With r2SCAN meta-GGA, we obtain for regular Si-O bond near the a-La2O3/a-SiO2 interface (2.7 Å into the amorphous SiO2 from interface 1, total charge 0, reaction: among the atoms of Si-O + HF, a step that breaks La-F, La-O, La-O, La-O, La-F, O-Si and O-H and forms La-O, La-O, La-O, La-O, La-H, O-H and Si-F) (remark: one path at one site in one model; a more direct path may be much lower; may include a change elsewhere in the stack; the top is that of the reactants' approach, before the bond breaks; not checked against measurements) a relative energy of the transition state (zero: separated neutral site and HF gas molecule) of -0.49 eV.
Calculations on a normal Al-O bond in the near-interface region of the Al2O3/4H-SiC(0001) stack (1.3 Å into the amorphous Al2O3 from interface 1, the Si face, (0001), of 4H-SiC against Al2O3, total charge 0, reaction: among the atoms of Al-O + HF, a step that breaks O-H and forms O-H) with RPBE (remark: one path at one site in one model; a more direct path may be much lower; not checked against measurements) yield a relative energy of the transition state (zero: separated neutral site and HF gas molecule) of 1.06 eV.